First-principles data

Formula & Space group & Case & Method & Result \\
\hline
Ba$_3$Ca$_3$As$_4$P$_2$ & R32 & - & MACE-MPA-0 (machine-learned potential) & polycrystalline shear wave velocity 2.277 km s⁻¹; Debye characteristic temperature from elastic data 240.9 K \\
RhCo$_4$ & P$\bar{6}$m2 & - & r2SCAN meta-GGA & lattice parameter a 2.558 Å; unit-cell parameter c 20.31 Å \\
In$_3$Ga$_3$WO$_{12}$ & R3 & neutral gallium antisite on the indium site (GaIn), 38-atom cell & HSE06 hybrid DFT & calculated width of the largest electronic gap close to E$_F$ 3.772 eV; calculated HOMO-LUMO gap 3.772 eV \\
Ba10Bi4O3 & I4/mmm & In substituting for Bi (9-fold site), 1 in 8 & SevenNet-0 (machine-learned potential) & substitution energy E$_{sub}$ 1.62 eV \\